crystal & space group & system & method & remark & log10 of the equilibrium concentration of dissolved Br in atoms per host atom at 100 °C & log10 of the equilibrium concentration of dissolved Br in atoms per host atom at 400 °C & log10 of the equilibrium concentration of dissolved Br in atoms per host atom at 800 °C \\
\hline
NiSi & Pnma & $\mathrm{Br_{i}}$ center, Br takes a site of Si and pushes that atom out, under 1 bar each of HBr and H2, if no compound forms & DFT-r2SCAN & not checked against measurements; the small cell strains the interstitial, raising its energy & -87.0 & -50.6 & -33.6 \\
VSi2 & P6222 & interstitial Br, Br takes a site of Si and pushes that atom out, under 1 bar each of HBr and H2, if no compound forms & PBEsol on rescaled r2SCAN geometries & not checked against measurements; the lowest interstitial has a host atom off its site, which may take a high barrier to reach; in the undisturbed crystal it would dissolve less, bind to vacancies much more strongly and perhaps move faster & -114.3 & -65.6 & -43.0 \\
TiAl$_3$ & I4/mmm & $\mathrm{Br_{i}}$ center, Br takes a site of Al and pushes that atom out, under 1 bar of Br2, if no compound forms & r2SCAN+rVV10 on rescaled r2SCAN geometries & not checked against measurements & -65.2 & -38.0 & -25.3 \\
Ni & Fm-3m & Br trapped at a vacancy, ferromagnetic, vacancies in equilibrium, under 1 bar of Br2, if no compound forms & r2SCAN on rescaled RPBE geometries & not checked against measurements; this functional tends to overestimate metals' moments & -41.8 & -24.8 & -16.9 \\